Computed values

Formula; System; Method; Remark; Lowest principal value of the elastic dipole (positive if it expands the crystal) (charge 0) [eV]; Middle principal value of the elastic dipole (positive if it expands the crystal) (charge 0) [eV]; Highest principal value of the elastic dipole (positive if it expands the crystal) (charge 0) [eV]
zinc-blende SiC; O_C, ground-state configuration in each charge state; DD-r2SCAN; not checked against measurements; -3.3; -3.3; 9.9